## amorphous InGaZnO4 with a low mass density of 5.53 g cm⁻³, In atom (bonded to 5 O; 3.81 Å from the defect) at interstitial H (charge -1; as H on metal; nearest metals Zn at 1.6 Å, Zn at 1.7 Å, Zn at 2.9 Å, Zn at 3.1 Å and In at 3.3 Å)
r²SCAN results
remark: not checked against measurements; a learned potential made the glass; usually not the lowest form at this charge; without the cell's charged background, about 0.2 eV higher per unit of positive charge; with the core hole its sign may differ
initial-state In 1s core-level binding energy shift relative to the In average in the defect-free film: -0.13 eV
ΔE_B(In 1s, initial state) with respect to the same site in the defect-free cell: -0.04 eV